DFT results

[r2SCAN+rVV10] zinc-blende InSb in F-43m, interstitial N (remark: the spin is unsure; a lower state may be missing): unpaired electrons (charge +1) = 0.0, unpaired electrons (charge 0) = 1, local moment on the N atom (charge 0, in its PAW sphere) = 0.11 μB
[r²SCAN] monoclinic gallium oxide, Ta dopant on a Ga site (Ta_Ga), on the 4i site with 6 O neighbours at a mean 2.00 Å (remark: a lower state may be missing; the spin is unsure): unpaired electrons (charge +2) = 0.0, unpaired electrons (charge +1) = 1
[r²SCAN] GeSi3 in P-4m2, Ca on Ge's site, an ordered alloy: unpaired electrons (charge +1) = 1, unpaired electrons (charge 0) = 0.0, unpaired electrons (charge -1) = 1, unpaired electrons (charge -2) = 0.0
[r²SCAN] HfZrO4 in P21, Mg on Hf's site, an ordered alloy (remark: the spin is unsure): unpaired electrons (charge +2) = 2, unpaired electrons (charge 0) = 0.0, unpaired electrons (charge -2) = 0.0, local moment on the Mg atom (charge +2, in its PAW sphere) = 0.00 μB
[r²SCAN] α-aluminum fluoride, O interstitial (O_i) (remark: the spin is unsure; a lower state may be missing; the guest may have taken a host atom's site): unpaired electrons (charge -2) = 0.0
[r²SCAN] B1 magnesium oxide, As dopant on an O site (As_O) (remark: the spin is unsure): unpaired electrons (charge +5) = 0.0, unpaired electrons (charge +4) = 1, unpaired electrons (charge +3) = 0.0, unpaired electrons (charge +2) = 3, unpaired electrons (charge +1) = 2, unpaired electrons (charge 0) = 1
[r²SCAN] CuAu-ordered GaAlAs2, C dopant on an Al site (C_Al), an ordered alloy: unpaired electrons (charge +1) = 0.0, unpaired electrons (charge 0) = 1, unpaired electrons (charge -1) = 0.0, local moment on the C atom (charge 0, in its PAW sphere) = 0.14 μB
[r2SCAN+rVV10] zinc telluride in F-43m, no. 216, Fe dopant on a Zn site (Fe_Zn): unpaired electrons (charge +1) = 5, unpaired electrons (charge 0) = 4, unpaired electrons (charge -1) = 3, local moment on the Fe atom (charge +1, in its PAW sphere) = 3.61 μB, local moment on the Fe atom (charge 0, in its PAW sphere) = 3.38 μB, local moment on the Fe atom (charge -1, in its PAW sphere) = 2.76 μB
[r²SCAN] alpha-silicon nitride, Pt interstitial (Pt_i) (remark: the spin is unsure; a lower state may be missing): unpaired electrons (charge +2) = 0.0, unpaired electrons (charge +1) = 1, unpaired electrons (charge 0) = 0.0, unpaired electrons (charge -1) = 1, unpaired electrons (charge -2) = 0.0, unpaired electrons (charge -4) = 0.0
[r²SCAN] 3C-gallium phosphide, vanadium dopant on a Ga site: unpaired electrons (charge 0) = 2, unpaired electrons (charge -1) = 3, local moment on the V atom (charge 0, in its PAW sphere) = 1.84 μB, local moment on the V atom (charge -1, in its PAW sphere) = 2.24 μB
[r2SCAN+rVV10] 2H-tungsten diselenide, Co interstitial (Co_i) (remark: a lower state may be missing): unpaired electrons (charge +1) = 2, unpaired electrons (charge 0) = 1, unpaired electrons (charge -1) = 0.0, local moment on the Co atom (charge +1, in its PAW sphere) = 1.66 μB, local moment on the Co atom (charge 0, in its PAW sphere) = 0.91 μB
[r²SCAN] 2H-aluminum nitride, C dopant on an Al site (C_Al): unpaired electrons (charge +1) = 0.0, unpaired electrons (charge 0) = 1, unpaired electrons (charge -1) = 0.0, local moment on the C atom (charge 0, in its PAW sphere) = 0.44 μB
[r²SCAN] sapphire (alumina), N dopant on an O site (N_O) (remark: the spin is unsure): unpaired electrons (charge +5) = 0.0, unpaired electrons (charge +4) = 1, unpaired electrons (charge +3) = 0.0, unpaired electrons (charge +1) = 2, unpaired electrons (charge 0) = 1, unpaired electrons (charge -1) = 0.0
[r²SCAN] rhombohedral barium titanate in R3m, no. 160, Cl interstitial (Cl_i) (remark: a lower state may be missing; the spin is unsure): unpaired electrons (charge +4) = 1, unpaired electrons (charge +3) = 0.0
[r²SCAN] hexagonal lanthanum oxide, W interstitial (W_i) (remark: the spin is unsure; a lower state may be missing): unpaired electrons (charge +6) = 0.0, unpaired electrons (charge +4) = 2, unpaired electrons (charge +2) = 0.0, unpaired electrons (charge +1) = 1, unpaired electrons (charge 0) = 0.0, local moment on the W atom (charge +4, in its PAW sphere) = 1.38 μB
[r²SCAN] zirconia in P42/nmc, no. 137, Pd interstitial (Pd_i) (remark: the spin is unsure; a lower state may be missing): unpaired electrons (charge +4) = 0.0, unpaired electrons (charge +1) = 1, unpaired electrons (charge 0) = 0.0, local moment on the Pd atom (charge +1, in its PAW sphere) = 0.65 μB
[r2SCAN+rVV10] hexagonal boron nitride, Ge dopant on a B site (Ge_B): unpaired electrons (charge +1) = 0.0, unpaired electrons (charge 0) = 1, unpaired electrons (charge -1) = 0.0, local moment on the Ge atom (charge 0, in its PAW sphere) = 0.34 μB
[r²SCAN] diamond (carbon), Rh at a substitutional site (Rh_C) (remark: the spin is unsure): unpaired electrons (charge +1) = 0.0, unpaired electrons (charge 0) = 1, unpaired electrons (charge -1) = 0.0, local moment on the Rh atom (charge 0, in its PAW sphere) = 0.38 μB
[r2SCAN+rVV10] 3R-molybdenum disulfide, Ti interstitial (Ti_i) (remark: the spin is unsure; a lower state may be missing): unpaired electrons (charge +2) = 2, local moment on the Ti atom (charge +2, in its PAW sphere) = 1.30 μB
[r²SCAN] InAl7N8 in Cm, no. 8, P dopant on a N site (P_N), an ordered alloy, on the 2a site with 4 Al neighbours at a mean 1.94 Å: unpaired electrons (charge +6) = 0.0, unpaired electrons (charge +4) = 0.0, unpaired electrons (charge +3) = 1, unpaired electrons (charge +2) = 0.0, unpaired electrons (charge +1) = 1, unpaired electrons (charge 0) = 0.0
[r2SCAN+rVV10] 2H-WS2 in P63/mmc, B on S's site: unpaired electrons (charge 0) = 1, unpaired electrons (charge -1) = 0.0, local moment on the B atom (charge 0, in its PAW sphere) = 0.06 μB
[r²SCAN] diamond cubic Si in Fd-3m, interstitial As (remark: the spin is unsure; a lower state may be missing): unpaired electrons (charge +1) = 0.0, unpaired electrons (charge 0) = 1, unpaired electrons (charge -1) = 0.0, local moment on the As atom (charge 0, in its PAW sphere) = 0.16 μB
[r²SCAN] YAG (YAG) in Ia-3d, no. 230, Ru dopant on an Y site (Ru_Y) (remark: the spin is unsure): unpaired electrons (charge +2) = 1, unpaired electrons (charge -1) = 4, unpaired electrons (charge -2) = 1, unpaired electrons (charge -3) = 0.0, local moment on the Ru atom (charge +2, in its PAW sphere) = 0.69 μB, local moment on the Ru atom (charge -1, in its PAW sphere) = 3.41 μB
[r²SCAN] ScAl7N8 in Cm, no. 8, Si dopant on an Al site (Si_Al), an ordered alloy, on the 4b site with 4 N neighbours at a mean 1.89 Å: unpaired electrons (charge +1) = 0.0, unpaired electrons (charge 0) = 1
[r²SCAN] zinc-blende gallium arsenide, Pd dopant on a Ga site (Pd_Ga) (remark: the spin is unsure): unpaired electrons (charge -2) = 1, local moment on the Pd atom (charge -2, in its PAW sphere) = 0.34 μB
[r²SCAN] germanium-I, Hf at a substitutional site (Hf_Ge): unpaired electrons (charge 0) = 0.0, unpaired electrons (charge -1) = 1, local moment on the Hf atom (charge -1, in its PAW sphere) = 0.30 μB
[r²SCAN] cubic yttrium oxide in Ia-3, no. 206, La dopant on an Y site (La_Y), on the 8a site with 6 O neighbours at a mean 2.28 Å: unpaired electrons (charge 0) = 0.0, unpaired electrons (charge -1) = 1, local moment on the La atom (charge -1, in its PAW sphere) = 0.12 μB
[r²SCAN] zinc-blende ZnSe in F-43m, no. 216, Au dopant on a Zn site (Au_Zn): unpaired electrons (charge 0) = 1, unpaired electrons (charge -1) = 0.0
[r²SCAN] rutile titanium dioxide, Al interstitial (Al_i) (remark: a lower state may be missing): unpaired electrons (charge +3) = 0.0, unpaired electrons (charge +2) = 1
[r2SCAN+rVV10] In3AlAs4 in P-43m, no. 215, Si dopant on an As site (Si_As), an ordered alloy: unpaired electrons (charge 0) = 1, unpaired electrons (charge -1) = 0.0, local moment on the Si atom (charge 0, in its PAW sphere) = 0.12 μB
[r²SCAN] zinc-blende aluminum arsenide in F-43m, no. 216, La dopant on an Al site (La_Al): unpaired electrons (charge +1) = 1, unpaired electrons (charge 0) = 0.0
[r²SCAN] 3C-silicon carbide in F-43m, no. 216, Br dopant on a C site (Br_C): unpaired electrons (charge +3) = 0.0, unpaired electrons (charge +2) = 1, unpaired electrons (charge +1) = 0.0, local moment on the Br atom (charge +2, in its PAW sphere) = 0.01 μB